At the r2SCAN meta-GGA level, CaAs2Se4 (P4/mmm) shows a volume of 27.0 Å³/atom.